{"compound": "Ti2Ag3", "space_group": "I4/mmm", "method": "SCAN+rVV10", "DOS near E_F (about ±0.2 eV) [states/eV per atom]": 0.618, "spin polarization near the Fermi level [%]": 3.24, "max. atomic spin moment m_s [μ_B]": 0.815}
{"compound": "V2Pd3", "space_group": "I4/mmm", "system": "under uniaxial strain of +1.5% in the [110] direction", "method": "r2SCAN", "DOS near E_F (about ±0.2 eV) [states/eV per atom]": 0.972, "strain-induced change in total energy [meV atom⁻¹]": 1.040, "uniaxial stress (+ tensile, − compressive) [GPa]": 1.742}
{"compound": "Mg2CoSn", "space_group": "P6_3/mmc", "system": "(0001)-plane biaxial strain: +1%, cell clamped out of plane", "method": "PBEsol", "DOS near E_F (about ±0.2 eV) [states/eV per atom]": 0.604, "strain-induced change in total energy [meV atom⁻¹]": 2.802, "⟨σ_∥⟩ (tension positive) [GPa]": 2.305}
{"compound": "rock-salt HfN", "space_group": "Fm-3m", "system": "-1.2% uniaxial strain along [111]", "method": "HSE06", "DOS near E_F (about ±0.2 eV) [states/eV per atom]": 0.260, "avg. Fermi velocity v_F [10⁵ m/s]": 12.45, "strain-induced change in total energy [meV atom⁻¹]": 1.887, "uniaxial stress (+ tensile, − compressive) [GPa]": -4.166}
{"compound": "CSi4", "space_group": "I4_1/amd", "method": "r2SCAN+SOC", "DOS near E_F (about ±0.2 eV) [states/eV per atom]": 0.083}
{"compound": "HfFeAl5", "space_group": "P4/mmm", "method": "HSE06", "remark": "doubtful: the average over energy may be far from the value at the Fermi level itself, and can even change the other way", "DOS near E_F (about ±0.2 eV) [states/eV per atom]": 0.281}
{"compound": "TlGaSTe", "space_group": "P3m1", "system": "+3% biaxial strain parallel to (0001)", "method": "rev-vdW-DF2", "DOS near E_F (about ±0.2 eV) [states/eV per atom]": 0.104, "strain-induced change in total energy [meV atom⁻¹]": 8.642, "⟨σ_∥⟩ (tension positive) [GPa]": 1.579}
{"compound": "CuZr", "space_group": "Pm-3m", "method": "LDA", "DOS near E_F (about ±0.2 eV) [states/eV per atom]": 1.302, "avg. Fermi velocity v_F [10⁵ m/s]": 3.158}
{"compound": "SrCu2PbSb2", "space_group": "P-3m1", "method": "HSE06", "DOS near E_F (about ±0.2 eV) [states/eV per atom]": 0.079, "Hill shear modulus [GPa]": 30.77, "E_VRH [GPa]": 77.31, "C11 [GPa]": 112.2, "C12 [GPa]": 41.13, "C13 [GPa]": 32.00}
{"compound": "Ta3Zr3VBi2", "space_group": "P-62m", "method": "PBEsol", "DOS near E_F (about ±0.2 eV) [states/eV per atom]": 0.952}
{"compound": "AgGe2P3", "space_group": "Imm2", "method": "r2SCAN-L", "DOS near E_F (about ±0.2 eV) [states/eV per atom]": 0.087}
{"compound": "MoCo", "space_group": "R-3m", "method": "PBEsol", "remark": "not the ground state", "DOS near E_F (about ±0.2 eV) [states/eV per atom]": 1.194, "avg. Fermi velocity v_F [10⁵ m/s]": 4.327, "spin polarization near the Fermi level [%]": -1.24, "max. atomic spin moment m_s [μ_B]": 0.325}
{"compound": "AgScInAl", "space_group": "Pmmm", "system": "under uniaxial strain of -1.5% in the [010] direction", "method": "SCAN+rVV10", "DOS near E_F (about ±0.2 eV) [states/eV per atom]": 0.473, "avg. Fermi velocity v_F [10⁵ m/s]": 6.725, "strain-induced change in total energy [meV atom⁻¹]": 1.687, "uniaxial stress (+ tensile, − compressive) [GPa]": -1.572}
{"compound": "Co7Ge", "space_group": "Pmm2", "method": "r2SCAN", "DOS near E_F (about ±0.2 eV) [states/eV per atom]": 0.746, "spin polarization near the Fermi level [%]": -58.29, "max. atomic spin moment m_s [μ_B]": 1.870}
{"compound": "rutile NbO2", "space_group": "P4_2/mnm", "method": "r2SCAN", "DOS near E_F (about ±0.2 eV) [states/eV per atom]": 0.467}
{"compound": "Pt5NiSnSi2", "space_group": "I-4m2", "method": "PBEsol", "DOS near E_F (about ±0.2 eV) [states/eV per atom]": 0.306}
{"compound": "Ge5Si4C", "space_group": "Imm2", "system": "-1.5% biaxial strain parallel to (001)", "method": "PBEsol", "DOS near E_F (about ±0.2 eV) [states/eV per atom]": 0.099, "strain-induced change in total energy [meV atom⁻¹]": 4.499, "⟨σ_∥⟩ (tension positive) [GPa]": -2.518}
{"compound": "VNb2TaSi4", "space_group": "Pmmm", "system": "at 12 GPa", "method": "WC", "DOS near E_F (about ±0.2 eV) [states/eV per atom]": 0.551}
{"compound": "HfCu4Zn", "space_group": "F-43m", "system": "under uniaxial strain of -1.5% in the [110] direction", "method": "SCAN", "DOS near E_F (about ±0.2 eV) [states/eV per atom]": 0.168}
{"compound": "TiCrP", "space_group": "P-62m", "system": "(0001)-plane biaxial strain: +2.4%, cell clamped out of plane", "method": "PBEsol", "DOS near E_F (about ±0.2 eV) [states/eV per atom]": 0.546, "strain-induced change in total energy [meV atom⁻¹]": 23.03, "⟨σ_∥⟩ (tension positive) [GPa]": 11.77}
{"compound": "HfPtNi4", "space_group": "F-43m", "method": "r2SCAN", "DOS near E_F (about ±0.2 eV) [states/eV per atom]": 0.894}
{"compound": "LaPtSn2Si", "space_group": "I4mm", "method": "r2SCAN+SOC", "DOS near E_F (about ±0.2 eV) [states/eV per atom]": 0.269}
{"compound": "CaAg2Sn2", "space_group": "I4/mmm", "method": "r2SCAN-L", "DOS near E_F (about ±0.2 eV) [states/eV per atom]": 0.353}
{"compound": "Ta2WMoN4", "space_group": "P3m1", "system": "at 2 gigapascals", "method": "PBEsol", "DOS near E_F (about ±0.2 eV) [states/eV per atom]": 0.297}
{"compound": "Ti5Ta", "space_group": "P-62m", "system": "+1.2% uniaxial strain along [0001]", "method": "HSE06", "DOS near E_F (about ±0.2 eV) [states/eV per atom]": 0.979, "strain-induced change in total energy [meV atom⁻¹]": 1.742, "uniaxial stress (+ tensile, − compressive) [GPa]": 2.660}
{"compound": "V2Mo5", "space_group": "C2/m", "method": "LDA", "DOS near E_F (about ±0.2 eV) [states/eV per atom]": 0.577}
{"compound": "TiPdNi4", "space_group": "F-43m", "method": "revTPSS", "DOS near E_F (about ±0.2 eV) [states/eV per atom]": 1.024}
{"compound": "Pt6CdAl", "space_group": "P4/mmm", "system": "with the lattice vectors of Pt6InAl", "method": "r2SCAN-L", "DOS near E_F (about ±0.2 eV) [states/eV per atom]": 0.857}
{"compound": "UCo4Ga", "space_group": "F-43m", "method": "optB86b-vdW+SOC", "DOS near E_F (about ±0.2 eV) [states/eV per atom]": 1.226}
{"compound": "beta-Sn", "space_group": "I4_1/amd", "system": "[110], [001] shear strain component = +2.25%", "method": "PBEsol", "DOS near E_F (about ±0.2 eV) [states/eV per atom]": 0.464, "avg. Fermi velocity v_F [10⁵ m/s]": 12.84, "strain-induced change in total energy [meV atom⁻¹]": 0.844, "shear stress τ [GPa]": 0.459}
{"compound": "Sc2PtPdGa2", "space_group": "P-6m2", "system": "with the lattice vectors of Ti2PtPdGa2", "method": "HSE06", "DOS near E_F (about ±0.2 eV) [states/eV per atom]": 0.266}
{"compound": "Re6CoNi", "space_group": "P-6m2", "system": "with the lattice vectors of Cu6CoNi", "method": "r2SCAN", "DOS near E_F (about ±0.2 eV) [states/eV per atom]": 0.696}